Calculated properties

Li2MgTiO4 [C2]
functional: HSE06
enthalpy of formation: -2.74 eV/atom

monoclinic La6N5 [C2/m]
functional: r²SCAN
enthalpy of formation: -1.41 eV/atom

L21 TbCu2In
functional: r²SCAN
enthalpy of formation: -0.38 eV/atom

rhombohedral Sr2IrCu [R3m]
functional: optB86b-vdW
enthalpy of formation: -0.18 eV/atom